We ran r²SCAN on Fe<sub>2</sub>Pt (#139) and found that its mean energy of a set of vacancies is 0.98 eV.